crystal  symmetry  functional  magnetic moment per atom [μB/atom]
NiPd3Ti3  C2/m  r²SCAN  0.1
molybdenum oxytribromide (MoOBr3)  P21/c  r2SCAN+U+rVV10  0.0
CoI10La6  P-1  r2SCAN+rVV10  0.0
NpO6PdSr  P-31c  r²SCAN  0.1
La2Co3  Immm  r²SCAN  0.0
La6ZnIn2  P-62m  r²SCAN  0.0
K4LaNp3S8  R-3m  r2SCAN+rVV10  0.8
CsCeSnSe4  P21/m  r2SCAN+rVV10  0.0
Cu2EuF8K  I422  r2SCAN+U  0.7
F11Fe6O  P1  r2SCAN+U  0.1
cerium ditelluride (CeTe2)  Immm  r2SCAN+rVV10  0.0
Al5Ca4FeH2O26Si6  Pm  r2SCAN+U  0.0